At the r2SCAN+rVV10 level, triclinic CmPS$_3$ (P$\bar{1}$) shows a formation enthalpy of -1.23 eV/atom. According to r2SCAN+rVV10, rhombohedral PbF (R$\bar{3}$m) has a formation enthalpy of -1.42 eV/atom. At the DFT (r2SCAN) level, NaSiB3 (R-3m) shows a formation enthalpy of -0.15 eV/atom. Experiment gives VFeO4 (P-1) a formation enthalpy of -277.72 kcal/mol (298 K). At the r2SCANh level, monoclinic VFeO$_4$ (Cc) shows a formation enthalpy of -2.17 eV/atom. At the r2SCAN+rVV10 level, Ag2TiNbS4 (Pc) shows a formation enthalpy of -1.03 eV/atom. At the r2SCAN+rVV10 level, orthorhombic TeS$_2$ (Ama2) (NSP calculation) shows a formation enthalpy of 0.07 eV/atom. According to DFT (r2SCAN), trigonal MoRuPdO$_6$ (P312) has a formation enthalpy of -1.30 eV/atom. At the DFT (r2SCAN) level, triclinic K$_4$MnGa$_3$O$_{12}$H$_4$ (P1) shows a formation enthalpy of -1.67 eV/atom. At the r2SCAN+rVV10 level, monoclinic MoIr$_2$O$_7$ (P2$_1$) shows a formation enthalpy of -1.40 eV/atom. According to r2SCAN+rVV10, monoclinic SnCrAuTe$_5$ (Cm) has a formation enthalpy of -0.22 eV/atom. At the r2SCAN+rVV10 level, triclinic Au$_2$SbSe$_3$ (P$\bar{1}$) shows a formation enthalpy of -0.12 eV/atom. At the DFT (r2SCAN) level, orthorhombic Zn$_6$MoNb$_2$ (Cmc2$_1$) shows a formation enthalpy of -0.19 eV/atom. According to r2SCAN+U, monoclinic TaCoNaO$_4$ (Pc) has a formation enthalpy of -2.46 eV/atom. At the r2SCAN+rVV10 level, monoclinic IrScS$_3$ (C2/m) shows a formation enthalpy of -1.31 eV/atom. At the DFT (r2SCAN) level, orthorhombic Pd$_3$Mn$_2$Li (Pmma) shows a formation enthalpy of -0.50 eV/atom. At the DFT (r2SCAN) level, monoclinic WTiN$_3$ (P2/m) shows a formation enthalpy of -1.01 eV/atom.